At the PBEsol on HSE06 geometries level, an O vacancy (charge +2; 1.9 Å into the amorphous Al2O3 from the interface; nearest its centre are O at 1.9 Å, Al at 1.9 Å and O at 2.1 Å) in a stack of Al2O3 (amorphous) on In2O3(001) (bixbyite) (remark: atoms' shifts narrowly missed their lab check; one small model of the interface; includes a wider rearrangement of the stack) shows an initial-state Al 2p binding-energy shift caused by the defect (one atom 3.2 Å from the defect's centre) of 0.44 eV, an initial-state Al 2p binding-energy shift caused by the defect (one atom 3.4 Å from the defect's centre) of -0.23 eV, an initial-state Al 2p binding-energy shift caused by the defect (one atom 3.6 Å from the defect's centre) of 0.75 eV, an initial-state O 1s binding-energy shift caused by the defect (one atom 3.6 Å from the defect's centre, the lower in value of 2 sorts there) of 0.34 eV, an initial-state O 1s binding-energy shift caused by the defect (one atom 3.6 Å from the defect's centre, the higher in value of 2 sorts there) of 0.58 eV and an initial-state Al 2p binding-energy shift caused by the defect (one atom 3.8 Å from the defect's centre) of 0.16 eV.